TASK predicts that monoclinic ScRh6Ga5 (space group #12) has an average DOS within approximately ±0.4 eV of the Fermi level of 0.343 states/eV per atom.